Calculated properties

SevenNet-l3i5 (machine-learned potential) run on CdSn4Te5 in I4 (remark: without LO-TO splitting) finished: top zone-centre optical mode = 106 cm⁻¹
HSE06 run on wurtzite SiGe in P63mc finished: computed energy band gap = 1.02 eV; vs expt.: Si0.5Ge0.5 (alloy, amorphous): optical gap = 1.43 eV (film, hydrogenated a-Si,Ge:H, about 50 at.% Ge, magnetron sputtered, Tauc plot)
DSH run on Mg3Sc2O6 in R3m finished: computed lowest direct bandgap = 6.438 eV
PBEsol run on ZrTiPt2Si2 in P-4m2 finished: c13 = 137.9 GPa, c33 = 242.7 GPa, c44 = 83.91 GPa, VRH Poisson's ratio = 0.321, polycrystalline longitudinal elastic wave velocity v_l = 5.385 km s⁻¹, aggregate shear-wave velocity V_S = 2.765 km s⁻¹
WC run on A15 niobium-three-tin in Pm-3n, +1.6% [001] uniaxial strain, lateral dimensions fixed finished: electronic DOS in a window of about ±0.2 eV centered on the Fermi energy = 1.387 states/eV per atom
PET-OMAD-S+D3(BJ) (machine-learned potential) run on SrCa2NAs in P4/mmm finished: VRH shear modulus G = 55.38 GPa, Young's modulus (Voigt–Reuss–Hill average) = 129.7 GPa, c11 = 158.2 GPa, c12 = 24.05 GPa, c13 = 19.03 GPa, c33 = 150.4 GPa
HSE06 run on Mg4IrCuIn2 in P-6m2 finished: computed energy band gap = 0.00 eV
PET-OMAD-S (machine-learned potential) run on Hf2RhZn in Fm-3m finished: minimum optical phonon frequency ω_min at the Γ point (imaginary modes negative) = 30.01 cm⁻¹